Relaxed structures from a DFT study of these cases:
- tetrakis(dimethylamido)hafnium adsorbed on a full inhibitor layer of 3-hexyne (bound by hexyne + H* → C6H11*; 3.1 per nm²) on TiN(111), with a full layer of O in the places of the next N, and H on one O in three
- the reaction O-H* + Hf(NMe2)4 → O-Hf(NMe2)3* + HNMe2 (Hf(NMe2)4 = tetrakis(dimethylamido)hafnium) at a full inhibitor layer of 3-hexyne (bound by hexyne + H* → C6H11*; 3.1 per nm²) on TiN(111), with a full layer of O in the places of the next N, and H on one O in three
- the reaction O-[C6H11]* + Hf(NMe2)4 → O-Hf(NMe2)3* + [C6H11]NMe2 (Hf(NMe2)4 = tetrakis(dimethylamido)hafnium) at a full inhibitor layer of 3-hexyne (bound by hexyne + H* → C6H11*; 3.1 per nm²) on TiN(111), with a full layer of O in the places of the next N, and H on one O in three
- tetrakis(dimethylamido)hafnium adsorbed on a full inhibitor layer of 3-hexyne (bound by hexyne + H* → C6H11*; 3.1 per nm²), less one molecule per cell, on TiN(111), with a full layer of O in the places of the next N, and H on one O in three
- the reaction O-H* + Hf(NMe2)4 → O-Hf(NMe2)3* + HNMe2 (Hf(NMe2)4 = tetrakis(dimethylamido)hafnium) at a full inhibitor layer of 3-hexyne (bound by hexyne + H* → C6H11*; 3.1 per nm²), less one molecule per cell, on TiN(111), with a full layer of O in the places of the next N, and H on one O in three
- the reaction O-[C6H11]* + Hf(NMe2)4 → O-Hf(NMe2)3* + [C6H11]NMe2 (Hf(NMe2)4 = tetrakis(dimethylamido)hafnium) at a full inhibitor layer of 3-hexyne (bound by hexyne + H* → C6H11*; 3.1 per nm²), less one molecule per cell, on TiN(111), with a full layer of O in the places of the next N, and H on one O in three

They can include metastable forms and reference structures, such as a clean host or a free molecule. Learned potentials proposed many of the starting structures, and made any amorphous part.

A slab (C32H71HfN67O42Ti84), relaxed in r2SCAN+rVV10 with the first 84 atoms held:
297
Lattice="13.6884 0 0 -6.8442 11.8545 0 0 0 32.5" pbc="T T F"
O 4.563 0 6
O 1.629 0.565 6
O 12.385 1.129 6
O 9.452 1.694 6
O 6.518 2.258 6
O 3.585 2.823 6
O 0.652 3.387 6
O -2.281 3.952 6
O 8.474 4.516 6
O 5.541 5.081 6
O 2.607 5.645 6
O -0.326 6.21 6
O -3.259 6.774 6
O 7.496 7.339 6
O 4.563 7.903 6
O 1.63 8.467 6
O -1.304 9.032 6
O -4.237 9.597 6
O 6.518 10.161 6
O 3.585 10.726 6
O 0.652 11.29 6
Ti 9.126 0 6.95
Ti 6.192 0.565 6.95
Ti 3.259 1.129 6.95
Ti 0.326 1.694 6.95
Ti 11.081 2.258 6.95
Ti 8.148 2.823 6.95
Ti 5.215 3.387 6.95
Ti 2.281 3.952 6.95
Ti -0.652 4.516 6.95
Ti 10.103 5.081 6.95
Ti 7.17 5.645 6.95
Ti 4.237 6.21 6.95
Ti 1.304 6.774 6.95
Ti -1.63 7.339 6.95
Ti -4.563 7.903 6.95
Ti 6.192 8.467 6.95
Ti 3.259 9.032 6.95
Ti 0.326 9.597 6.95
Ti -2.607 10.161 6.95
Ti -5.541 10.726 6.95
Ti 5.215 11.29 6.95
N 0 0 8.17
N 10.755 0.565 8.17
N 7.822 1.129 8.17
N 4.889 1.694 8.17
N 1.956 2.258 8.17
N -0.978 2.823 8.17
N 9.777 3.387 8.17
N 6.844 3.952 8.17
N 3.911 4.516 8.17
N 0.978 5.081 8.17
N -1.956 5.645 8.17
N 8.8 6.21 8.17
N 5.866 6.774 8.17
N 2.933 7.339 8.17
N 0 7.903 8.17
N -2.933 8.467 8.17
N 7.822 9.032 8.17
N 4.889 9.597 8.17
N 1.956 10.161 8.17
N -0.978 10.726 8.17
N -3.911 11.29 8.17
Ti 4.563 0 9.389
Ti 1.629 0.565 9.389
Ti 12.385 1.129 9.389
Ti 9.452 1.694 9.389
Ti 6.518 2.258 9.389
Ti 3.585 2.823 9.389
Ti 0.652 3.387 9.389
Ti -2.281 3.952 9.389
Ti 8.474 4.516 9.389
Ti 5.541 5.081 9.389
Ti 2.607 5.645 9.389
Ti -0.326 6.21 9.389
Ti -3.259 6.774 9.389
Ti 7.496 7.339 9.389
Ti 4.563 7.903 9.389
Ti 1.63 8.467 9.389
Ti -1.304 9.032 9.389
Ti -4.237 9.597 9.389
Ti 6.518 10.161 9.389
Ti 3.585 10.726 9.389
Ti 0.652 11.29 9.389
N 9.13 -0.001 10.609
N 6.191 0.561 10.615
N 3.256 1.127 10.616
N 0.323 1.694 10.613
N 11.087 2.256 10.609
N 8.154 2.815 10.612
N 5.222 3.381 10.604
N 2.284 3.952 10.615
N -0.652 4.518 10.612
N 10.102 5.083 10.615
N 7.173 5.646 10.615
N 4.236 6.208 10.612
N 1.303 6.776 10.614
N -1.624 7.339 10.613
N -4.56 7.899 10.614
N 6.195 8.473 10.613
N 3.26 9.033 10.618
N 0.324 9.597 10.617
N -2.607 10.158 10.617
N -5.53 10.723 10.61
N 5.22 11.29 10.612
Ti 10.753 0.556 11.827
Ti 7.819 1.112 11.822
Ti 4.883 1.684 11.845
Ti 1.95 2.253 11.821
Ti -0.969 2.837 11.849
Ti 9.785 3.385 11.837
Ti 6.859 3.944 11.823
Ti 3.926 4.498 11.831
Ti 0.976 5.074 11.837
Ti -1.963 5.648 11.817
Ti 5.875 6.787 11.832
Ti 2.945 7.342 11.829
Ti 7.822 9.03 11.843
Ti 4.89 9.601 11.837
Ti -0.977 10.728 11.84
Ti -6.821 11.847 11.835
Ti 8.81 6.204 11.851
Ti -0.005 7.901 11.856
Ti -2.926 8.459 11.856
Ti 1.95 10.173 11.853
Ti -3.896 11.294 11.857
N 12.381 1.13 13.048
N 5.537 5.079 13.046
N 1.636 0.568 13.076
N 9.451 1.694 13.063
N 6.526 2.263 13.056
N 3.59 2.836 13.051
N 0.673 3.375 13.067
N -2.269 3.94 13.057
N 8.478 4.527 13.059
N 2.602 5.654 13.056
N -0.324 6.201 13.072
N -3.252 6.77 13.078
N 7.508 7.332 13.072
N 4.567 7.907 13.076
N 1.629 8.451 13.064
N -1.292 9.035 13.069
N -4.236 9.609 13.064
N 6.505 10.149 13.063
N 3.595 10.71 13.062
N 0.65 11.293 13.078
N -2.283 11.844 13.069
Ti 6.156 0.589 14.202
Ti 3.299 1.176 14.2
Ti 8.181 2.895 14.248
Ti -0.611 4.486 14.242
Ti 10.126 5.03 14.205
Ti 7.094 5.626 14.247
Ti -1.625 7.368 14.249
Ti -2.599 10.103 14.237
Ti -5.611 10.697 14.244
Ti 5.215 11.324 14.242
Ti 2.335 11.809 14.234
Ti 0.29 1.677 14.251
Ti 11.084 2.254 14.315
Ti 5.227 3.395 14.296
Ti 2.293 3.995 14.255
Ti 4.233 6.213 14.281
Ti 1.299 6.777 14.341
Ti -4.553 7.973 14.25
Ti 6.234 8.429 14.268
Ti 3.208 9.02 14.262
Ti 0.37 9.573 14.264
O 10.752 0.579 15.238
O 4.889 1.72 15.234
O -0.974 2.801 15.234
O 3.936 4.526 15.225
O 5.864 6.76 15.246
O 2.932 7.317 15.247
O 0.006 7.881 15.248
O 6.841 11.839 15.22
O 9.792 3.378 15.26
O 6.852 3.937 15.252
O 0.991 5.082 15.251
O -2.933 8.469 15.257
O 7.829 9.035 15.267
O 1.961 10.174 15.263
O 7.832 1.13 15.377
O 8.798 6.192 15.376
O -3.905 11.301 15.375
O 1.985 2.272 15.527
O -1.937 5.608 15.514
O 4.883 9.623 15.503
O -0.969 10.748 15.52
H 7.784 1.067 16.34
H 8.884 6.134 16.338
H -3.934 11.425 16.337
H 0.73 0.55 16.943
C 2.147 2.076 16.918
C -2 5.596 16.921
H 4.583 7.513 16.928
H -1.304 8.7 16.942
C 4.838 9.58 16.92
C -0.979 10.79 16.928
H 5.681 1.022 16.994
H 3.943 3.227 16.964
H -0.382 4.207 16.995
H -3.196 7.308 16.982
H 5.366 11.653 16.983
H 11.193 2.83 17.27
H 1.21 9.108 17.296
H 2.046 4.854 17.384
H 2.855 11.444 17.372
C 1.438 1.121 17.529
C 4.667 8.407 17.528
C 5.793 0.109 17.569
C 3.12 2.97 17.623
C -1.199 4.542 17.629
C -2.725 6.521 17.56
C -0.92 9.459 17.614
C 4.936 10.898 17.636
C 11.68 3.332 18.104
C 0.475 9.053 18.098
C 2.477 4.244 18.179
C 3.591 11.391 18.176
H 3.545 2.396 18.45
H -0.728 5.022 18.49
H 0.448 8.022 18.459
H -1.606 9.492 18.466
H -5.335 10.459 18.481
H 5.638 10.778 18.469
H 10.542 0.531 18.616
H -1.342 2.616 18.592
H 3.222 4.846 18.705
H 10.905 3.625 18.817
H -3.714 11.112 18.752
H 1.684 3.99 18.888
H 5.247 6.132 18.904
H 8.944 7.737 18.903
H 0.814 9.697 18.913
H 3.201 10.713 18.937
C 1.535 0.723 18.966
H 6.991 2.134 18.955
C -2.886 6.629 19.044
C 4.577 8.194 19.003
C 5.853 0.284 19.052
H 8.725 5.999 19.125
C -4.753 11.154 19.094
H 7.983 0.688 19.179
H 6.526 7.285 19.266
H 3.536 7.952 19.26
H 0.529 0.744 19.396
H 4.929 0.769 19.394
C 9.339 6.856 19.418
H -2.292 7.477 19.409
C 7.039 1.163 19.457
C 5.479 7.047 19.455
H 2.132 1.425 19.553
H -2.503 5.745 19.556
H 4.821 9.103 19.558
H -0.934 11.179 19.57
H 1.585 6.728 19.913
H -4.782 10.798 20.127
H 4.735 2.942 20.257
H 0.319 5.558 20.292
H 7.051 1.344 20.533
H 5.362 6.842 20.522
H 9.212 7.01 20.491
C 0.952 6.339 20.723
H 12.546 1.538 20.879
H 4.325 4.514 20.956
H 0.293 7.163 21.045
C 4.471 3.458 21.192
H -1.9 3.916 21.175
H 3.61 0.864 21.333
H 0.303 1.003 21.749
H 3.211 7.335 21.736
C -0.572 1.654 21.813
N 3.281 2.911 21.803
N 1.741 5.818 21.816
H 5.344 3.372 21.859
N -0.177 3.025 22.036
C -1.33 3.901 22.117
C 3.448 1.528 22.196
H -1.027 4.934 22.329
Hf 1.624 3.89 22.457
C 2.527 6.853 22.451
H 12.477 1.281 22.628
H 2.559 1.162 22.724
H 4.305 1.398 22.875
H -2.023 3.592 22.914
H 1.893 7.646 22.877
H 3.129 6.44 23.264
H 3.954 3.914 24.421
N 1.855 3.912 24.482
H -0.199 3.883 24.917
C 3.139 3.972 25.148
C 0.764 3.938 25.431
H 3.262 4.907 25.717
H 3.265 3.143 25.861
H 0.769 4.859 26.036
H 0.814 3.091 26.132

A slab (C32H71HfN67O42Ti84), relaxed in r2SCAN+rVV10 with the first 84 atoms held:
297
Lattice="13.6884 0 0 -6.8442 11.8545 0 0 0 32.5" pbc="T T F"
O 4.563 0 6
O 1.629 0.565 6
O 12.385 1.129 6
O 9.452 1.694 6
O 6.518 2.258 6
O 3.585 2.823 6
O 0.652 3.387 6
O -2.281 3.952 6
O 8.474 4.516 6
O 5.541 5.081 6
O 2.607 5.645 6
O -0.326 6.21 6
O -3.259 6.774 6
O 7.496 7.339 6
O 4.563 7.903 6
O 1.63 8.467 6
O -1.304 9.032 6
O -4.237 9.597 6
O 6.518 10.161 6
O 3.585 10.726 6
O 0.652 11.29 6
Ti 9.126 0 6.95
Ti 6.192 0.565 6.95
Ti 3.259 1.129 6.95
Ti 0.326 1.694 6.95
Ti 11.081 2.258 6.95
Ti 8.148 2.823 6.95
Ti 5.215 3.387 6.95
Ti 2.281 3.952 6.95
Ti -0.652 4.516 6.95
Ti 10.103 5.081 6.95
Ti 7.17 5.645 6.95
Ti 4.237 6.21 6.95
Ti 1.304 6.774 6.95
Ti -1.63 7.339 6.95
Ti -4.563 7.903 6.95
Ti 6.192 8.467 6.95
Ti 3.259 9.032 6.95
Ti 0.326 9.597 6.95
Ti -2.607 10.161 6.95
Ti -5.541 10.726 6.95
Ti 5.215 11.29 6.95
N 0 0 8.17
N 10.755 0.565 8.17
N 7.822 1.129 8.17
N 4.889 1.694 8.17
N 1.956 2.258 8.17
N -0.978 2.823 8.17
N 9.777 3.387 8.17
N 6.844 3.952 8.17
N 3.911 4.516 8.17
N 0.978 5.081 8.17
N -1.956 5.645 8.17
N 8.8 6.21 8.17
N 5.866 6.774 8.17
N 2.933 7.339 8.17
N 0 7.903 8.17
N -2.933 8.467 8.17
N 7.822 9.032 8.17
N 4.889 9.597 8.17
N 1.956 10.161 8.17
N -0.978 10.726 8.17
N -3.911 11.29 8.17
Ti 4.563 0 9.389
Ti 1.629 0.565 9.389
Ti 12.385 1.129 9.389
Ti 9.452 1.694 9.389
Ti 6.518 2.258 9.389
Ti 3.585 2.823 9.389
Ti 0.652 3.387 9.389
Ti -2.281 3.952 9.389
Ti 8.474 4.516 9.389
Ti 5.541 5.081 9.389
Ti 2.607 5.645 9.389
Ti -0.326 6.21 9.389
Ti -3.259 6.774 9.389
Ti 7.496 7.339 9.389
Ti 4.563 7.903 9.389
Ti 1.63 8.467 9.389
Ti -1.304 9.032 9.389
Ti -4.237 9.597 9.389
Ti 6.518 10.161 9.389
Ti 3.585 10.726 9.389
Ti 0.652 11.29 9.389
N 9.13 -0.001 10.61
N 6.191 0.56 10.615
N 3.257 1.127 10.616
N 0.322 1.694 10.613
N 11.087 2.256 10.61
N 8.154 2.815 10.612
N 5.222 3.381 10.605
N 2.284 3.952 10.614
N -0.651 4.518 10.612
N 10.102 5.083 10.614
N 7.174 5.646 10.615
N 4.236 6.208 10.612
N 1.303 6.776 10.614
N -1.624 7.339 10.614
N -4.56 7.9 10.615
N 6.195 8.474 10.613
N 3.26 9.034 10.618
N 0.325 9.598 10.617
N -2.606 10.157 10.617
N -5.53 10.723 10.611
N 5.219 11.29 10.612
Ti 10.753 0.555 11.827
Ti 7.818 1.112 11.823
Ti 4.883 1.684 11.845
Ti 1.949 2.253 11.82
Ti 9.786 3.385 11.837
Ti 6.86 3.944 11.823
Ti 3.926 4.498 11.831
Ti 0.976 5.074 11.837
Ti -1.963 5.648 11.818
Ti 5.875 6.787 11.831
Ti 2.945 7.342 11.829
Ti 7.822 9.03 11.843
Ti 4.891 9.603 11.838
Ti -0.977 10.728 11.841
Ti -6.821 11.846 11.836
Ti -0.969 2.837 11.85
Ti 8.81 6.203 11.852
Ti -0.004 7.902 11.856
Ti -2.926 8.459 11.856
Ti 1.95 10.172 11.853
Ti -3.896 11.292 11.858
N 12.381 1.13 13.049
N 5.536 5.079 13.046
N 1.636 0.568 13.076
N 9.451 1.693 13.063
N 6.526 2.264 13.057
N 3.59 2.836 13.052
N 0.673 3.374 13.067
N -2.269 3.939 13.058
N 8.479 4.527 13.059
N 2.602 5.655 13.056
N -0.324 6.201 13.073
N -3.252 6.77 13.079
N 7.508 7.331 13.072
N 4.567 7.907 13.075
N 1.629 8.45 13.065
N -1.292 9.035 13.07
N -4.236 9.61 13.065
N 6.505 10.149 13.064
N 3.595 10.709 13.062
N 0.65 11.293 13.079
N -2.283 11.844 13.071
Ti 6.156 0.589 14.202
Ti 3.3 1.176 14.201
Ti 8.182 2.894 14.247
Ti -0.612 4.485 14.241
Ti 10.128 5.028 14.206
Ti 7.095 5.625 14.246
Ti -2.599 10.104 14.239
Ti -5.612 10.696 14.245
Ti 5.215 11.322 14.243
Ti 2.335 11.809 14.234
Ti 0.289 1.676 14.252
Ti 11.084 2.252 14.315
Ti 5.23 3.396 14.297
Ti 2.293 3.995 14.254
Ti 4.234 6.212 14.281
Ti 1.299 6.776 14.343
Ti -1.624 7.368 14.251
Ti -4.552 7.973 14.25
Ti 6.234 8.428 14.268
Ti 3.209 9.02 14.262
Ti 0.369 9.574 14.263
O 10.752 0.578 15.24
O 4.888 1.72 15.235
O -0.973 2.799 15.234
O 3.936 4.526 15.225
O 5.865 6.759 15.245
O 2.932 7.316 15.247
O 0.006 7.881 15.249
O 6.842 11.839 15.222
O 9.792 3.378 15.261
O 6.853 3.937 15.253
O 0.991 5.081 15.251
O -2.933 8.468 15.259
O 7.829 9.034 15.268
O 1.962 10.174 15.263
O 7.833 1.13 15.377
O 8.799 6.191 15.375
O -3.907 11.303 15.377
O 1.983 2.271 15.527
O -1.936 5.608 15.516
O 4.881 9.619 15.505
O -0.969 10.752 15.522
H 7.786 1.069 16.34
H 8.875 6.135 16.338
H -3.941 11.426 16.339
C 2.139 2.082 16.919
C -1.986 5.599 16.924
H 4.581 7.507 16.924
H -1.306 8.706 16.944
C 4.842 9.573 16.922
C -0.976 10.795 16.93
H 0.705 0.571 16.953
H 5.68 1.027 16.998
H 3.937 3.23 16.954
H -0.38 4.197 16.981
H -3.178 7.314 16.994
H 5.376 11.643 16.987
H 11.173 2.847 17.269
H 1.213 9.112 17.28
H 2.04 4.853 17.394
H 2.862 11.433 17.376
C 1.416 1.141 17.536
C 4.675 8.397 17.528
C 5.796 0.113 17.571
C 3.12 2.972 17.62
C -1.188 4.537 17.623
C -2.702 6.527 17.568
C -0.914 9.464 17.615
C 4.944 10.889 17.64
C 11.684 3.332 18.099
C 0.483 9.053 18.086
C 2.484 4.245 18.184
C 3.599 11.385 18.178
H 3.551 2.394 18.441
H 0.457 8.02 18.439
H -0.705 5.009 18.483
H -1.593 9.498 18.472
H -5.37 10.479 18.53
H 5.644 10.767 18.474
H 10.552 0.529 18.611
H -1.339 2.6 18.566
H 3.236 4.849 18.697
H 10.927 3.628 18.83
H -3.744 11.134 18.756
H 1.701 3.994 18.906
H 5.302 6.121 18.872
H 0.83 9.69 18.903
H 3.212 10.712 18.946
C 1.513 0.754 18.975
H 6.919 2.181 18.963
H 8.962 7.706 18.968
C 4.604 8.173 19.002
C 5.856 0.287 19.056
C -2.842 6.636 19.053
C -4.776 11.186 19.118
H 7.97 0.773 19.171
H 8.785 5.959 19.16
H 6.568 7.286 19.241
H 3.569 7.915 19.269
H 4.916 0.733 19.405
H 0.507 0.78 19.407
C 5.525 7.031 19.434
H -2.265 7.501 19.408
C 7.01 1.209 19.457
C 9.385 6.824 19.457
H 2.112 1.46 19.556
H -2.425 5.763 19.559
H 4.845 9.081 19.561
H -0.891 11.183 19.569
H 1.62 6.715 19.888
H -4.785 10.85 20.158
H 4.653 2.864 20.329
H 0.279 5.637 20.283
H 7.022 1.383 20.535
H 5.418 6.811 20.499
H 9.277 6.954 20.536
C 0.958 6.385 20.702
H 12.46 1.621 20.857
H 4.262 4.472 20.955
H 0.352 7.256 21.002
C 4.393 3.426 21.238
H -1.972 4.002 21.176
H 3.491 0.859 21.442
H 0.196 1.064 21.746
H 3.277 7.249 21.708
C -0.671 1.725 21.801
N 1.706 5.837 21.811
N 3.193 2.919 21.865
H 5.262 3.358 21.912
N -0.262 3.089 22.036
C -1.404 3.981 22.118
C 3.336 1.543 22.29
H -1.087 5.01 22.328
C 2.557 6.832 22.428
Hf 1.543 3.927 22.491
H 12.36 1.355 22.603
H 2.438 1.202 22.821
H 1.976 7.676 22.832
H -2.102 3.682 22.915
H 4.187 1.412 22.976
H 3.125 6.397 23.255
H 3.835 3.912 24.516
N 1.736 3.977 24.52
H -0.329 4.028 24.901
C 3.003 3.995 25.22
C 0.621 4.041 25.44
H 3.139 4.923 25.796
H 3.085 3.16 25.934
H 0.648 4.957 26.05
H 0.617 3.189 26.136

A slab (C32H71HfN67O42Ti84), relaxed in r2SCAN+rVV10 with the first 84 atoms held:
297
Lattice="13.6884 0 0 -6.8442 11.8545 0 0 0 32.5" pbc="T T F"
O 4.563 0 6
O 1.629 0.565 6
O 12.385 1.129 6
O 9.452 1.694 6
O 6.518 2.258 6
O 3.585 2.823 6
O 0.652 3.387 6
O -2.281 3.952 6
O 8.474 4.516 6
O 5.541 5.081 6
O 2.607 5.645 6
O -0.326 6.21 6
O -3.259 6.774 6
O 7.496 7.339 6
O 4.563 7.903 6
O 1.63 8.467 6
O -1.304 9.032 6
O -4.237 9.597 6
O 6.518 10.161 6
O 3.585 10.726 6
O 0.652 11.29 6
Ti 9.126 0 6.95
Ti 6.192 0.565 6.95
Ti 3.259 1.129 6.95
Ti 0.326 1.694 6.95
Ti 11.081 2.258 6.95
Ti 8.148 2.823 6.95
Ti 5.215 3.387 6.95
Ti 2.281 3.952 6.95
Ti -0.652 4.516 6.95
Ti 10.103 5.081 6.95
Ti 7.17 5.645 6.95
Ti 4.237 6.21 6.95
Ti 1.304 6.774 6.95
Ti -1.63 7.339 6.95
Ti -4.563 7.903 6.95
Ti 6.192 8.467 6.95
Ti 3.259 9.032 6.95
Ti 0.326 9.597 6.95
Ti -2.607 10.161 6.95
Ti -5.541 10.726 6.95
Ti 5.215 11.29 6.95
N 0 0 8.17
N 10.755 0.565 8.17
N 7.822 1.129 8.17
N 4.889 1.694 8.17
N 1.956 2.258 8.17
N -0.978 2.823 8.17
N 9.777 3.387 8.17
N 6.844 3.952 8.17
N 3.911 4.516 8.17
N 0.978 5.081 8.17
N -1.956 5.645 8.17
N 8.8 6.21 8.17
N 5.866 6.774 8.17
N 2.933 7.339 8.17
N 0 7.903 8.17
N -2.933 8.467 8.17
N 7.822 9.032 8.17
N 4.889 9.597 8.17
N 1.956 10.161 8.17
N -0.978 10.726 8.17
N -3.911 11.29 8.17
Ti 4.563 0 9.389
Ti 1.629 0.565 9.389
Ti 12.385 1.129 9.389
Ti 9.452 1.694 9.389
Ti 6.518 2.258 9.389
Ti 3.585 2.823 9.389
Ti 0.652 3.387 9.389
Ti -2.281 3.952 9.389
Ti 8.474 4.516 9.389
Ti 5.541 5.081 9.389
Ti 2.607 5.645 9.389
Ti -0.326 6.21 9.389
Ti -3.259 6.774 9.389
Ti 7.496 7.339 9.389
Ti 4.563 7.903 9.389
Ti 1.63 8.467 9.389
Ti -1.304 9.032 9.389
Ti -4.237 9.597 9.389
Ti 6.518 10.161 9.389
Ti 3.585 10.726 9.389
Ti 0.652 11.29 9.389
N 9.126 0.004 10.608
N 6.187 0.561 10.614
N 3.26 1.133 10.619
N 0.331 1.692 10.614
N 11.083 2.258 10.611
N 8.149 2.817 10.612
N 5.223 3.383 10.612
N 2.288 3.953 10.619
N -0.652 4.515 10.61
N 10.104 5.084 10.611
N 7.173 5.643 10.618
N 4.236 6.205 10.611
N 1.305 6.777 10.613
N -1.624 7.334 10.613
N -4.56 7.902 10.611
N 6.198 8.465 10.615
N 3.263 9.033 10.618
N 0.325 9.598 10.616
N -2.609 10.159 10.617
N -5.534 10.723 10.609
N 5.219 11.289 10.612
Ti 10.757 0.549 11.821
Ti 7.811 1.124 11.843
Ti 1.954 2.257 11.828
Ti -0.969 2.832 11.842
Ti 9.778 3.396 11.834
Ti 6.855 3.948 11.825
Ti 0.973 5.072 11.828
Ti -1.955 5.638 11.817
Ti 8.812 6.206 11.847
Ti 5.865 6.775 11.842
Ti 2.95 7.341 11.832
Ti -2.921 8.461 11.847
Ti 7.825 9.04 11.838
Ti 4.904 9.594 11.832
Ti 1.957 10.169 11.837
Ti -0.984 10.724 11.83
Ti -3.899 11.298 11.842
Ti 4.89 1.694 11.867
Ti 3.932 4.497 11.852
Ti -0.008 7.905 11.853
Ti -6.821 11.848 11.85
N 12.38 1.133 13.04
N 1.642 0.566 13.08
N 9.45 1.687 13.051
N 6.521 2.273 13.067
N 3.592 2.833 13.066
N 0.668 3.378 13.068
N -2.277 3.955 13.063
N 8.476 4.509 13.053
N 5.547 5.081 13.067
N 2.615 5.654 13.056
N -0.324 6.198 13.067
N -3.25 6.768 13.073
N 7.508 7.337 13.061
N 4.568 7.906 13.079
N 1.631 8.454 13.051
N -1.291 9.028 13.058
N -4.236 9.589 13.064
N 6.5 10.147 13.063
N 3.579 10.722 13.064
N 0.648 11.293 13.07
N -2.279 11.848 13.077
Ti 6.198 0.618 14.246
Ti 3.298 1.168 14.214
Ti 2.299 4.002 14.24
Ti -0.615 4.48 14.244
Ti 10.075 5.058 14.24
Ti 7.175 5.628 14.238
Ti 3.212 9.028 14.247
Ti 0.372 9.584 14.237
Ti -2.605 10.091 14.203
Ti -5.62 10.691 14.233
Ti 5.212 11.336 14.231
Ti 9.119 -0.001 14.29
Ti 0.274 1.673 14.256
Ti 11.076 2.262 14.259
Ti 8.157 2.824 14.258
Ti 5.22 3.391 14.275
Ti 4.26 6.222 14.31
Ti 1.306 6.762 14.314
Ti -1.632 7.365 14.252
Ti -4.545 7.9 14.303
Ti 6.237 8.428 14.251
O 0.008 0.003 15.226
O 10.746 0.571 15.221
O 4.887 1.684 15.25
O -0.977 2.808 15.245
O 9.771 3.369 15.249
O 3.94 4.537 15.241
O 0.979 5.089 15.241
O 2.933 7.317 15.245
O 0.022 7.884 15.212
O 7.814 1.127 15.287
O 8.817 6.2 15.268
O 5.885 6.764 15.26
O -2.924 8.464 15.278
O 7.835 9.02 15.281
O 1.955 10.173 15.257
O -3.918 11.266 15.347
O 1.934 2.283 15.538
O -1.978 5.6 15.543
O 4.836 9.649 15.53
O -0.973 10.757 15.532
O 6.99 3.998 15.567
H -3.778 11.223 16.305
H 7.673 6.567 16.628
C 1.884 2.311 16.938
H 11.618 3.436 16.911
H 2.758 4.252 16.908
H 0.195 9.012 16.866
C 4.771 9.724 16.928
H 6.715 10.584 16.937
C -1.135 10.671 16.91
H 7.704 1.729 16.958
H 10.042 1.975 17.042
H 4.356 3.283 16.977
C -1.898 5.527 16.954
H -1.05 7.365 16.963
H 4.389 0.443 17.093
H 11.689 0.528 17.111
H 5.851 2.453 17.123
H 3.034 8.564 17.086
H 1.316 0.301 17.18
H 10.161 4.264 17.342
H 9.374 0.405 17.472
C -2.44 4.258 17.523
H 0.126 4.257 17.501
H 6.424 8.226 17.503
H 8.796 8.286 17.535
C 2.19 3.627 17.588
C -1.361 6.557 17.603
C 3.802 9.116 17.617
C -0.356 9.595 17.594
C 5.849 10.534 17.59
C -1.993 11.454 17.591
C 1.593 1.226 17.67
C 5.095 2.986 17.703
N 7.627 6.533 17.654
H 5.523 6.721 17.666
C 9.45 1.449 17.78
Hf 7.497 4.261 17.756
H 9.727 6.798 17.756
N 8.105 2.051 17.86
C 12.197 0.077 17.956
C 6.398 7.267 18.005
C 8.818 7.319 18.047
H -1.085 8.922 18.037
C 1.008 4.424 18.106
H 1.232 5.49 18.055
H 13.008 0.743 18.235
H 1.399 10.667 18.254
H 4.673 2.251 18.391
H 2.838 3.411 18.434
N 5.657 4.113 18.427
H 6.606 0.716 18.521
H 6.167 10.021 18.499
H 9.933 1.49 18.749
C 0.608 10.048 18.676
H 11.498 0.008 18.793
H -3.561 11.098 18.916
C 7.321 1.406 18.951
C -2.181 3.939 18.983
C -2.471 11.11 18.981
H 0.79 4.177 19.146
C -1.029 6.72 19.062
H -0.157 7.378 19.113
H 6.345 7.433 19.082
H 8.817 7.476 19.121
C 3.751 9.066 19.116
H 1.078 9.173 19.12
C 1.571 1.283 19.182
H 11.081 2.966 19.204
H -1.122 3.863 19.197
H 2.243 7.497 19.194
H -2.184 10.085 19.211
H 3.888 6.915 19.296
H -5.444 10.957 19.351
H 2.569 1.566 19.536
H 0.921 2.098 19.514
H 6.796 2.149 19.549
H 3.934 4.724 19.475
H -0.704 5.786 19.508
H -2.57 8.208 19.498
H 4.741 9.246 19.544
H 3.117 9.867 19.513
H 0.117 10.595 19.477
H 7.992 0.854 19.605
C 3.227 7.72 19.611
N 8.305 4.432 19.698
C 4.979 4.452 19.652
H -2.639 4.656 19.659
C 1.135 0.004 19.907
C -2.13 7.314 19.942
H 4.541 1.171 20.054
H 9.249 2.569 20.071
H 5.46 5.298 20.137
H 7.413 6.327 20.071
H -2.943 6.601 20.081
H -6.787 11.828 20.061
C 4.73 0.109 20.205
H 4.987 3.607 20.359
H 5.773 0.001 20.504
C 8.856 3.429 20.594
C 7.969 5.545 20.574
H 3.147 7.693 20.701
H -1.737 7.579 20.927
H -5.237 11.794 20.888
H 8.869 6 21.014
H -2.726 11.64 21.05
H 9.676 3.847 21.196
H 8.095 3.074 21.308
H 7.352 5.203 21.419
